First-principles data

Crystal	Symmetry	Theory	First-step weight loss due to O2 release [%]
SrCrO4	I41/a	DFT-r2SCAN	6.5
CrRb2O4	C2/m	DFT-r2SCAN	4.6
CuSiO3	Pmma	DFT-r2SCAN	11.5
SrPbO3	R-3	DFT-r2SCAN	2.3